Fe3Al on amorphous SiO2
functional: r2SCAN meta-GGA
remark: a learned potential made the glass
effective gate work function φm,eff: 3.929 eV
metal work function after separation from the dielectric: 4.207 eV
unrelaxed W_sep: 0.909 J/m2